Calculated properties

crystal & symmetry & case & theory & result \\
\hline
hexagonal CsRbNaAs & P6_3mc & at 4 GPa & r2SCAN+D3(BJ)-ATM & electron band mass 0.21 m₀ \\
hexagonal Zr6ZnBi2 & P-62m & - & LDA & mean density of states in a window of roughly ±0.2 eV centred on EF 0.607 states/eV per atom \\
ZnGa2O4 spinel & - & - & HSE06 & electron band mass 0.27 m₀ \\
monoclinic ZrVS3Se & Pm & -1.5% uniaxial strain along [010] & rVV10 & maximum distance from V to its first-shell neighbors 2.523 angstrom; mean ε_trans 0.334 % \\